First-principles data

With DD-r2SCAN, we obtain for Os incorporated on the Hf sublattice (Os_Hf) in monoclinic hafnium dioxide (space group #14) (global-minimum configuration found for each charge state) (remark: the supercell may bias an open shell's anisotropy; not checked against measurements) a lowest principal value of the elastic dipole tensor for q = +1, E_F = E_VBM (positive = expansive) of -12.2 eV, an intermediate principal value of the elastic dipole tensor (positive = expansive) for charge state +1, Fermi level at the VBM of -2.4 eV and a P_1 in the +1 charge state for E_F = E_v (elastic dipole principal values ordered P_1 ≥ P_2 ≥ P_3, positive for dilatation of the crystal) of 4.8 eV.
With hybrid DFT (HSE06), we obtain for Rh on Si's site in 4H-SiC (space group P63mc) (in its lowest form at each charge) (remark: not checked against measurements) a lowest principal value of the elastic dipole tensor for q = -1, E_F = E_VBM (positive = expansive) of 2.6 eV, an intermediate principal value of the elastic dipole tensor (positive = expansive) for charge state -1, Fermi level at the VBM of 9.9 eV and a P_1 in the -1 charge state for E_F = E_v (elastic dipole principal values ordered P_1 ≥ P_2 ≥ P_3, positive for dilatation of the crystal) of 14.5 eV.
With DFT (r2SCAN), we obtain for the O-vacancy pair (O_P–V_In) in indium monophosphide (global-minimum configuration found for each charge state) a lowest principal value of the elastic dipole tensor for q = -1, E_F = E_VBM (positive = expansive) of -17.8 eV, an intermediate principal value of the elastic dipole tensor (positive = expansive) for charge state -1, Fermi level at the VBM of -13.9 eV and a P_1 in the -1 charge state for E_F = E_v (elastic dipole principal values ordered P_1 ≥ P_2 ≥ P_3, positive for dilatation of the crystal) of -6.5 eV.
Calculations on Ta on Si's site in zinc-blende SiGe (space group F-43m) (an ordered alloy, in its lowest form at each charge) with hybrid DFT (HSE06) (remark: not checked against measurements) yield a lowest principal value of the elastic dipole tensor for q = +1, E_F = E_VBM (positive = expansive) of -11.5 eV, an intermediate principal value of the elastic dipole tensor (positive = expansive) for charge state +1, Fermi level at the VBM of -0.7 eV and a P_1 in the +1 charge state for E_F = E_v (elastic dipole principal values ordered P_1 ≥ P_2 ≥ P_3, positive for dilatation of the crystal) of 7.1 eV.
Calculations on a N interstitial defect (N_i) in elemental silicon (global-minimum configuration found for each charge state) with DD-r2SCAN yield a P_min (q = 0), lowest principal value of the elastic dipole tensor P_ij (P > 0 for expansion) of -8.7 eV, an intermediate eigenvalue of the elastic dipole tensor in charge state 0 (positive for lattice expansion) of 4.1 eV and a largest eigenvalue of the defect force-dipole tensor at charge 0 (positive when the defect expands the lattice) of 13.0 eV.
Calculations on interstitial N in alpha-Al2O3 (space group R-3c) (in its lowest form at each charge) with hybrid DFT (HSE06) (remark: not checked against measurements) yield a lowest principal value of the elastic dipole tensor for q = -1, E_F = E_VBM (positive = expansive) of 7.9 eV, an intermediate principal value of the elastic dipole tensor (positive = expansive) for charge state -1, Fermi level at the VBM of 15.4 eV and a P_1 in the -1 charge state for E_F = E_v (elastic dipole principal values ordered P_1 ≥ P_2 ≥ P_3, positive for dilatation of the crystal) of 24.1 eV.
Calculations on Os incorporated on the In sublattice (Os_In) in c-indium sesquioxide (global-minimum configuration found for each charge state) with DD-r2SCAN (remark: the supercell may bias an open shell's anisotropy; not checked against measurements) yield a lowest principal value of the elastic dipole tensor for q = +2, E_F = E_VBM (positive = expansive) of -4.8 eV, an intermediate principal value of the elastic dipole tensor (positive = expansive) for charge state +2, Fermi level at the VBM of -4.8 eV and a P_1 in the +2 charge state for E_F = E_v (elastic dipole principal values ordered P_1 ≥ P_2 ≥ P_3, positive for dilatation of the crystal) of -1.2 eV.
Calculations on Zn on Al's site next to interstitial H in wurtzite AlN (space group P63mc) (in its lowest form at each charge) with hybrid DFT (HSE06) (remark: not checked against measurements) yield a P_min (q = 0), lowest principal value of the elastic dipole tensor P_ij (P > 0 for expansion) of 9.6 eV, an intermediate eigenvalue of the elastic dipole tensor in charge state 0 (positive for lattice expansion) of 9.6 eV and a largest eigenvalue of the defect force-dipole tensor at charge 0 (positive when the defect expands the lattice) of 13.4 eV.
With DFT (r2SCAN), we obtain for a Br interstitial defect (Br_i) in monoclinic indium gallium zinc oxide (space group #10) (cation-ordered cell, lowest-energy image of the migration path) (remark: a rival form or path lies close; not checked against measurements) a lowest principal value of the elastic dipole tensor for q = +1, E_F = E_VBM (positive = expansive) of 21.2 eV, an intermediate principal value of the elastic dipole tensor (positive = expansive) for charge state +1, Fermi level at the VBM of 28.8 eV and a P_1 in the +1 charge state for E_F = E_v (elastic dipole principal values ordered P_1 ≥ P_2 ≥ P_3, positive for dilatation of the crystal) of 38.0 eV.
With hybrid DFT (HSE06), we obtain for a Ga interstitial defect (Ga_i) in α-quartz silicon(IV) oxide (in the lowest-lying minimum on its diffusion path) (remark: a rival form or path lies close; not checked against measurements) a lowest principal value of the elastic dipole tensor for q = +3, E_F = E_VBM (positive = expansive) of -3.2 eV, an intermediate principal value of the elastic dipole tensor (positive = expansive) for charge state +3, Fermi level at the VBM of -1.0 eV and a P_1 in the +3 charge state for E_F = E_v (elastic dipole principal values ordered P_1 ≥ P_2 ≥ P_3, positive for dilatation of the crystal) of 0.7 eV.
With DFT (r2SCAN), we obtain for a Cr interstitial defect (Cr_i) in CuAu-I ordered GaInAs2 (space group #115) (ordered alloy, lowest-energy configuration along the migration path) (remark: a rival form or path lies close; not checked against measurements) a lowest principal value of the elastic dipole tensor for q = +1, E_F = E_VBM (positive = expansive) of 4.8 eV, an intermediate principal value of the elastic dipole tensor (positive = expansive) for charge state +1, Fermi level at the VBM of 6.4 eV and a P_1 in the +1 charge state for E_F = E_v (elastic dipole principal values ordered P_1 ≥ P_2 ≥ P_3, positive for dilatation of the crystal) of 6.4 eV.
Calculations on Mo incorporated on the Ti sublattice (Mo_Ti) in C54 titanium disilicide (space group #70) with DFT (r2SCAN) (remark: not checked against measurements) yield a P_min, lowest principal value of the elastic dipole tensor P_ij (P > 0 for expansion) of -3.1 eV, an intermediate eigenvalue of the elastic dipole tensor (positive for lattice expansion) of -2.6 eV and a P_1 (elastic dipole principal values ordered P_1 ≥ P_2 ≥ P_3, positive for dilatation of the crystal) of -2.4 eV.